Calculated properties

BEEF-vdW + harmonic transition-state theory on rescaled rev-vdW-DF2 geometries and vibrations predicts that inward migration of H at the NiAl(100) surface with Al termination (most weakly bound H of a 10.6 atoms/nm² adlayer (7 per cell), others left on the surface, from its most stable surface site to the most stable site up to 2.15 Å deep, no tunneling) (remark: not checked against measurements) has a base-10 logarithm of the rate constant in s⁻¹ at 200 °C of 4.5, a base-10 logarithm of the rate constant in s⁻¹ at 300 °C of 5.9 and a base-10 logarithm of the rate constant in s⁻¹ at 400 °C of 6.9. BEEF-vdW + harmonic transition-state theory on rescaled rev-vdW-DF2 geometries and vibrations gives H diffusing outward at the Si/Ti-terminated (131) surface of TiSi<sub>2</sub> in the C54 structure (axes a < b < c, the most weakly bound atom of an adsorbed layer of 9.5 H atoms/nm² (7 per cell), with the others left on the surface, from its most stable site 2.15 to 4.3 Å deep to that up to 2.15 Å deep, no tunneling) (remark: not checked against measurements) a base-10 logarithm of the rate constant in s⁻¹ at 200 °C of 8.0, a base-10 logarithm of the rate constant in s⁻¹ at 300 °C of 8.9 and a base-10 logarithm of the rate constant in s⁻¹ at 400 °C of 9.5. BEEF-vdW + harmonic transition-state theory on rescaled rev-vdW-DF2 geometries and vibrations gives N diffusion away from the bulk at the Sc-terminated ScSi(010) surface (axes c < a < b, 1.7 N atoms/nm², from its most stable site 2.15 to 4.3 Å deep to that up to 2.15 Å deep) (remark: not checked against measurements; run without spin, though it may be magnetic) a base-10 logarithm of the rate constant in s⁻¹ at 200 °C of 2.3, a base-10 logarithm of the rate constant in s⁻¹ at 300 °C of 4.1 and a base-10 logarithm of the rate constant in s⁻¹ at 400 °C of 5.4. RPBE + harmonic transition-state theory on rescaled rev-vdW-DF2 geometries and vibrations gives S diffusion into the Ru(0001) surface (1.7 S atoms/nm², from the most stable surface site to the most stable site 2.15–4.3 Å below the surface) (remark: not checked against measurements; the saddle leads to a state with a displaced host atom) a base-10 logarithm of the rate constant in s⁻¹ at 200 °C of -57.6, a base-10 logarithm of the rate constant in s⁻¹ at 300 °C of -45.4 and a base-10 logarithm of the rate constant in s⁻¹ at 400 °C of -36.8.